DFT results

Within ωB97X-D3(BJ), an intermediate minimum on the potential energy surface for the gas-phase ligand exchange RhF₆ + Zn(C₂H₅)₂ → Rh(C₂H₅)F₅ + Zn(C₂H₅)F (quartet, whose only reacting bonds are the old Zn-C and the new Zn-F) is found to have an integrated spin density on the atoms of reactant 1 of 1.11.

Within ωB97X-D3(BJ), the transition state for the gas-phase ligand-exchange reaction CoCl₂ + SiH₂Cl₂ → CoHCl + SiHCl₃ (quartet path) is found to have an integrated spin density on the atoms of reactant 1 of 2.86.

Within ωB97X-D3(BJ), the reactant-side complex along the gas-phase abstraction path from WCl₅ + GeH₃ to WCl₄ + GeH₃Cl (triplet) is found to have an integrated spin density on the atoms of reactant 1 of 1.11.